Calculated properties

cubic InAl$_{3}$P$_{4}$ [P-43m], interstitial Ta ($\mathrm{Ta_{i}}$), an ordered alloy, in the growth that favours it most, with chemical potentials relative to the elements of -1.29 eV for Ta | r²SCAN with HSE06 band edges (remark: a lower state may be missing; not checked against measurements) | formation energy (charge +2, Fermi level at VBM): 2.47 eV | formation energy (charge +1, Fermi level at VBM): 3.73 eV | formation energy (charge 0, Fermi level at VBM): 5.53 eV | formation energy (charge -1, Fermi level at VBM): 7.83 eV | defect formation energy at mid-gap: 4.87 eV
aqueous Si(OSiH$_{3}$)$_{2}$(OH)-OH + H$_{3}$PO$_{4}$ + H$_{3}$O⁺ reaction (Si–O cleavage, SiO$_{2}$ cluster model), 3 further explicit waters, etchant at 1 mol/L, its parts already together, associative path | r²SCAN-D4/SMD//B3LYP-D4 (remark: this method missed its lab check; the change with temperature is unreliable) | log10 k (Eyring, per bond, k in s⁻¹, 80 °C, 1 M preassociated etchant): 0.2 | log10 k (Eyring, per bond, k in s⁻¹, 160 °C, 1 M preassociated etchant): 0.6
Co thermal ALD on Co(0001) with CoH(PF$_{3}$)$_{4}$ as the precursor and NH$_{3}$ as the co-reactant, doses: 10 Pa for 2 s then 100 Pa for 10 s, with 5 s purges | a mean-field microkinetic model on optB88-vdW//rev-vdW-DF2 (worse than guessing on published processes) (remark: this model missed its lab check; unlimited, CVD-like growth from an endless supply of gas, with solid CoN (which is unstable to its elements at 300 °C, and so stands for an impure film) favoured; not yet steady) | net growth per cycle (GPC) of Co at 200 °C: 28 atoms/nm²
rutile TiO$_{2}$ with 1 Ti replaced by In and 1 interstitial hydrogen in a supercell of 16 formula units, lowest arrangement found, stress-free, space group P1, the ideal rutile cell's axes a ≤ b, single domain at 0 K and fixed strain | r²SCAN+rVV10 with PBEsol's Born charges and ε∞ (remark: this method missed its lab check; the rutile cell can't hold a distortion that may lower it; the cell is polar, so this may be a frozen ferroelectric's response; undoped rutile TiO2 comes out much too soft) | effective k value along c over ±1 MV/cm: 241 | field-induced polarisation along c at 1 MV/cm, stiffer sense: 17.80 μC/cm² | electrostatic energy density stored under a c-axis field of 1 MV/cm in the stiffer sense: 7.81 J/cm³ | ΔP$_{c}$ at 1 MV/cm (E ∥ c, softer sense): 24.70 μC/cm² | stored energy density W at E = 1 MV/cm (E ∥ c, softer sense): 10.51 J/cm³
SiC [F-43m], Mg on Si's site at the C core of the 90° Shockley partial, Burgers vector 1/6⟨112⟩, line along ⟨110⟩, glide plane (111), core structure: glide set, with the double-period reconstruction, one defect per 12.3 Å of line | DFT-r2SCAN | distance between Mg and its closest neighboring atom at the core, charge 0: 2.10 Å | Löwdin charge on Mg at the dislocation core in charge state 0: 1.56 e | Hirshfeld-projected atomic moment of magnesium at the dislocation core for defect charge 0: 0.01 Bohr magnetons | distance r from the core center, most stable site, charge state 0: 0.7 Å | ΔV/V (Voronoi) of its most favorable site in the clean core (q = 0): 5.1 %
the reactant complex of the gas-phase protolysis Ti(CH3)Cl3 + H2O2 → Ti(CH3)(OOH)Cl2 + HCl, singlet | ωB97X-D3(BJ) | S − ΣS(free reactants) at 298 K, 1 bar: -154.3 J/(mol K) | total Hirshfeld charge of the reactant 1 fragment: -0.14 e
single Zr adatom on uncoated GaN(10-10) | DFT-PBEsol (remark: the same calculation in r2SCAN+rVV10 missed its lab check on metal adatoms; the adatom is metastable, as it's lower once it enters or rearranges the surface) | E$_{ad}$, free-atom reference (negative for exothermic adsorption): -6.144 eV
In-Zn-O in the amorphous phase (In:Zn at. ratio 1:5), Zn atom (neighbours O at 1.90, 1.97, 2.01 and 2.15 Å; nearest metal Zn at 2.70 Å; 2.72 Å from the defect) at an O vacancy (charge +2; the missing O was bonded to 4 Zn; nearest metals Zn at 1.7 Å, Zn at 2.4 Å, Zn at 2.7 Å, Zn at 2.9 Å and In at 3.1 Å) | LAK on r²SCAN geometries (remark: such values missed their lab check; a learned potential made the glass; includes a lasting rearrangement of the glass) | ⁶⁷Zn quadrupole coupling C_Q (eQV_zz/h): -25.7 MHz | EFG tensor asymmetry: 0.71
theta-aluminum oxide, complex of a N-on-O substitution and an Al monovacancy ($\mathrm{N_{O}}$–$\mathrm{V_{Al}}$), charge 0, spin 1, on the Al site with 4 O at a mean 1.77 Å and the O site with 3 Al at a mean 1.83 Å, about Cs symmetry, nucleus: Al with 6 O at 1.84 to 2.02 Å, 2.64 Å from the atom with the most spin, mean of 2 alike | DFT-HSE06 (remark: the isotropic part lacks core polarization) | ²⁷Al isotropic hyperfine coupling constant: 22.2 MHz | axial part b of the aluminum-27 hyperfine interaction (A∥ = A$_{iso}$ + 2b): 2.28 MHz
ZnInGaO4 [R3m], Mn on In's site, ordered model, charge +1, 3 unpaired electrons, no free-carrier scattering, 1e20 defects/cm³, averaged over directions | HSE06 (partly with r²SCAN force constants) + T-matrix and Boltzmann transport (remark: the same calculation in r2SCAN missed its lab check on dopants that give free carriers; the defect's scattering is probably a little low; leaves out scattering by the defect's spin or reorientation; the change in the bonds probably reaches beyond the atoms calculated; the real, disordered material conducts heat much less well) | k$_{L}$ (T = 200 K): 36.5 W/(m·K) | k$_{L}$ (T = 400 K): 15.8 W/(m·K) | k$_{L}$ (T = 600 K): 10.1 W/(m·K)
amorphous HfO2 with 6.7 OH per nm², surface Hf atom (bonded to 5 O; 3.1 Å below the adsorbate-free surface's top heavy atom) beside reacted SiH2 (turned into H3OSi (with OH from the slab, on O)), coverage 0.84 per nm² | HSE06 ΔSCF on r²SCAN+rVV10 geometries (remark: its lab check passed, but had no case like this; one small patch, and a learned potential made the glass; other products may be lower; less sure, as electrons probably drifted into a level that the hole pulls down; less sure for a transition metal in a compound) | Hf 4f7/2 core-level shift with respect to the substrate line: -0.33 eV
initially bare Si(111), with adatoms and rest atoms (2×2), after adsorbing 7.8 F per nm², 1.53 nm² cell | r²SCAN+rVV10 (remark: a rebuilt layer, which a real surface needn't reach; this method missed its lab check on level shifts) | valence band edge of the top half of the slab, referenced to the vacuum level: -6.29 eV | E$_{CBM}$ − E$_{vac}$ for the slab's top half: -5.15 eV
reaction Ti(CH3)2Cp2* → Ti(CH3)2(Cp)* + (Cp)* on Si-terminated C54-TiSi2(111) precovered with 8.8 Si per nm², 1.82 nm² cell | rev-vdW-DF2 (remark: this method missed its lab check on clean surfaces' barriers; a pose with a barely broken bond is lower; an adsorbed state may be short-lived; the search may have missed a lower arrangement of the layer) | activation barrier relative to the adsorbed reactant: 1.29 eV
amorphous InGaZnO_x (In/Ga/Zn molar ratio 1/4/1), O atom (bonded to 4 Ga; 3.48 Å from the defect) at interstitial H (charge +1; as a hydroxyl; nearest metals Ga at 2.5 Å, Ga at 2.5 Å, Ga at 2.8 Å, Ga at 2.8 Å and In at 3.0 Å) | LAK on r²SCAN geometries (remark: such values missed their lab check; a learned potential made the glass; the sign means little, as η is near 1) | C_Q (e²qQ/h) of ¹⁷O: -3.18 MHz
Nb_ad on free-standing ML 2H-MoS$_{2}$ | dielectric-dependent range-separated hybrid r²SCAN (remark: such values missed their lab check) | (+2/+1) defect level above the top of the valence band: 0.42 eV | (+2/+1) defect level below the bottom of the conduction band: 2.34 eV | ε(+2/+1) vs. vacuum: -6.24 eV
Ca-Hf co-doped h-BN-like GaN (8.33% Ca, 8.33% Hf of cation sites), constrained to be planar, clamped to the wurtzite phase's (0001) plane at +2% biaxial strain, one quasi-random Ga40Ca4Hf4N48 cell | r²SCAN+rVV10 | volume per cation: 23.10 Å^3 | axial ratio c/a: 1.448 | σ$_{in}$-plane, mean (+ tensile, − compressive): -8.5 GPa